Computed values

r2SCAN+rVV10 with HSE06 band edges predicts that the Fd-3m NdMg2(111)/P63/mmc K3Sb(10-10) interface, fit 2 (remark: this method failed a lab check: a barrier's change between two metals on one substrate; 4f levels left out) has an n-SBH of -0.483 eV and a p-SBH of 1.35 eV.
r2SCAN with hybrid band edges gives 4H-SiC covered by Al0.5La0.5O0.91N0.39 (remark: a learned potential made the glass; this method failed a lab check: barrier for electrons) a barrier height for electrons going from 4H-SiC to Al0.5La0.5O0.91N0.39 of 0.437 eV.
r2SCAN with HSE06 band edges gives Pt on Ga2AsP(001) (remark: this method failed a lab check: a barrier's change between two contacts on one III–V crystal; this method failed a lab check: a barrier's change between two nitrides or other such compounds on Si or Ge) an n-SBH of 1.23 eV and a p-SBH of 0.581 eV.
r2SCAN+rVV10 with HSE06 band edges predicts that the P63/mmc Tl(10-11)/R-3m CdCl2(0001) interface (remark: this method failed a lab check: a barrier's change between two metals on one substrate) has an n-SBH of 0.157 eV and a p-SBH of 4.70 eV.